DFT results

Formula & Symmetry & Case & Theory & Long-wave refractive index by independent particles on HSE06's bands & Long-wave birefringence by independent particles on HSE06's bands \\
\hline
Ag2HgSiTe4 & I-4, No. 82 & wavelength: 248 & HSE06 with independent particles, at long wavelengths & 2.96 & 0.003 \\